Calculated properties

the gas-phase dissociative electron attachment e⁻ + SnMe2(OH)2 → SnMe2(OH) + OH⁻ was studied in ωB97M-V//ωB97X-D3(BJ) (remark: not checked against measurements), where its minimum energy thermochemically required for the reaction at 0 K equals 2.34 eV.
Within HISS, substitutional Cl at the O site in a-InGaZnO with In:Ga:Zn = 4:1:1 (at an O site originally bonded to Zn at 2.02 Å, In at 2.16 Å, In at 2.16 Å, In at 2.39 Å, Fermi level at the conduction band minimum, against ½Cl2 and ½O2) (remark: a learned potential made the glass; not checked against measurements; one site in one model) is found to have a formation energy at charge +1 of 1.37 eV and a formation energy at charge -1 of 2.79 eV.
Within RPA+rSE@PBEsol//r²SCAN+rVV10, BCl3 adsorbate on a bare m-ZrO2(-111) slab (coverage 0.75 per nm², intact) (remark: not checked against measurements) is found to have an adsorption energy E_ads (negative = exothermic) of -2.73 eV.
Within r²SCAN-D4//ωB97X-D3(BJ), the gas-phase dissociative ionization e⁻ + Ru(CO)(N2) → Ru(CO) + N2⁺ + 2 e⁻ (remark: not checked against measurements) is found to have a minimum energy thermochemically required for the reaction at 0 K of 16.65 eV.
Within scalar-relativistic r²SCAN, an isolated neutral K–Sr atom pair (lowest electronic state found, the interaction energy over the bare nuclei's repulsion) (remark: not checked against measurements) is found to have a screening function at r = 1.2 Å of 0.00811, a screening function at r = 1.3 Å of 0.00625, a screening function at r = 1.4 Å of 0.00486, a screening function at r = 1.5 Å of 0.00380, a screening function at r = 1.6 Å of 0.00298 and a screening function at r = 1.8 Å of 0.00185.
Within LAK on r²SCAN geometries, an In atom (bonded to 6 O at 2.07 to 2.57 Å) in amorphous InGaZnO4 of low density (4.75 g/cm³) (defect-free, quenched sample 7) (remark: such values missed their lab check, which had only other elements; a learned potential made the glass) is found to have a quadrupole coupling constant C_Q of ¹¹⁵In of 236 MHz.
polar orthorhombic Pca2₁ ZrO2 with Y on an Zr site paired with a vacant O site at the 180° domain wall on (100) (with the tetragonal pattern reversed and the polar layers in register, charge +1, defect at (0, 0, 0) and (-0.25, -0.25, 0.25) of the non-polar parent's cell, 3-fold O site, one defect per 51 Å² of wall, wall moving with oxygen crossing the cation plane) was studied in LDA on r²SCAN+rVV10 geometries (remark: not checked against measurements; the wall slides freely from some places; uncorrected for its images' field, which can attract the wall), where its largest overall uphill energy for the domain wall to get past the defect, easier of the two directions equals 1.120 eV and its overall DW propagation barrier across the defect site (harder direction) equals 1.165 eV.
Within ωB97M-V/SMD//B3LYP-D4, the first transition state in the aqueous oxidation of the Si-H bond of Si(OSiH3)3-H (a cluster model of silicon's native oxide) by H2O2 with HF (3 further explicit waters, etchant at 1 mol/L, its parts already together, multistep oxidation; at this point: Si-O forms and H transfer) is found to have a Si-H Wiberg bond order (bond to the leaving group) of 0.82, an IAO charge on the central Si atom of 1.62 e, an intrinsic atomic orbital (IAO) charge of the departing hydrogen of -0.21 e and a WBI(Si–O, forming) of 0.26.